First-principles data

r²SCAN+rVV10 with HSE06 band edges predicts that P4/nmm BiOF(001) on Fd-3m Si(100), fit 3 has a valence offset (film less substrate) of -2.41 eV and a conduction offset (film less substrate) of 0.675 eV.
r²SCAN+rVV10 gives a Fm-3m Al(110)/Pnma Bi2S3(100) stack (remark: this method failed a lab check: work of separation) a work of separation of 0.632 J/m².